Simulation summary

The (110) surface of AuNiSb (F-43m) (10.6 Å film) was studied in HISS+SOC (remark: doubtful: it includes the strain energy of another functional's geometry), where its surface energy σ equals 0.99 J m⁻².
A neutral La-on-Al antisite in MgLa2Al (P4/mmm) (32-atom cell, from the pure elements) was studied in PET-OMat-S (machine-learned potential), where its formation energy E_f equals 1.14 eV.
Lu substituting for Y in YZnGa2 (P4/mmm) (1 in 8) was studied in PBEsol, where its substitutional energy equals 0.13 eV.
Within r2SCAN, Ru2PtGa3 (P4/mmm) is found to have an a-axis lattice constant of 3.047 Å and a lattice constant c of 8.950 Å.
Within MS-PBEl, Fe6AlSi5(001) surface (Immm) (film 5.8 angstroms in thickness) is found to have a calculated band gap of 0.00 eV.
Mn2Co21B6 (Fm-3m) was studied in HSE06, where its electronic DOS in a window of about ±0.4 eV centered on the Fermi energy equals 0.314 states/eV per atom, its spin polarization near the Fermi level equals -39.62 % and its largest local spin magnetic moment μ_spin equals 3.937 μB.
A free-standing 2D crystal of sodium tin bromide (Cmc21) (2L) was studied in HSE06, where its EA equals 3.74 eV.
SrCuInSe3 (P21/m) was studied in HSE06, where its minimum atomic pair distance r_min equals 2.477 Å.